Simulation summary

ordered Hf0.25Zr0.75S0.5SeTe0.5 (Cm) was studied in rVV10, where its bulk modulus equals 31 GPa.